First-principles data

| formula | method | remark | migration barrier of the pair of substitutional Ru and a vacancy on Rh sites (along [1-10]) [eV] | migration barrier of the pair of substitutional Ru and a vacancy on Rh sites (along [11-2]) [eV] |
|---|---|---|---|---|
| Ru GB diffusion in fcc Rh (along the Σ3(111)[1-10] STGB) | DFT-PBEsol | the same calculation in r2SCAN missed its lab check | 2.11 | 2.11 |